According to r2SCAN on HSE06 geometries, a vacancy of Zn in wurtzite ZnO (space group P63mc) (charge -1, spin 1/2, about Cs symmetry, nucleus: Zn with 4 O at 1.89 to 2.02 Å, 5.18 Å from the atom with the most spin, mean of 2 alike) has a zinc-67 nuclear quadrupole coupling constant (NQCC) of -15.2 MHz and a site spin magnetisation (Voronoi-cell integration) of 0.005 electrons.